We ran HSE06+D3(BJ) on ordered In0.875Ga0.125S in Cm and found that its calculated band gap is 1.54 eV.
When a neutral indium vacancy defect (VIn) (site 2 of 3) in ordered In0.6Al0.4P in Cm (periodic cell with 30 atoms) is calculated with r2SCAN+D3(BJ), the net spin moment of the cell is 3 μB and the largest spin moment on one atom is 0.439 μB.
When selenium-site arsenic (AsSe) (site 2 of 3) in Pt2S3Se3Zr in P3m1 (1 of 12 replaced) is calculated with r2SCAN+D3(BJ), the substitution energy is 0.62 eV.
We ran PBEsol on AlNi2Ti in Fm-3m and found that its reflectance at 589 nm is 48.55 %, its refractive index at 589 nm is 3.844, its extinction coefficient at 589 nm is 2.534, its refractive index at 193 nm is 1.512 and its extinction coefficient at 193 nm is 1.819.